Simulation summary

| formula | space group | system | theory | remark | result |
|---|---|---|---|---|---|
| intermetallic La5Ga2 | C2/c | - | HSE | doubtful: it includes the strain energy of another functional's geometry | formation energy -0.3 eV per atom |
| barium cadmium copper oxide (BaCdCu4O6) | C2/m | - | MACE-MPA-0 (machine-learned potential) | - | bulk modulus 88 GPa |
| In4AlPSb4 | Imm2 | - | GGA-PBEsol | - | volume 31 Å³ per atom |
| Al2PAs | P2_1/m | - | HSE | - | electron effective mass 0.23 electron masses |
| Nb2AsP | C2 | - | r²SCAN | - | formation energy -0.9 eV per atom |
| tungsten nitride (W2N3) | P6_3/mmc | C_N defect (3-fold site), on 1 of 24 sublattice sites | rVV10 | - | density of states within about 0.4 eV of the Fermi level 0.410 states/eV per atom |
| Cd2Hg2S3Se | Pm | - | Stillinger-Weber (force field) | - | volume 26 Å³ per atom |
| ZnMoO4 | P2/c | Sn substituting for Mo, 1 in 4 | GGA-PBEsol | - | substitution energy 5.7 eV |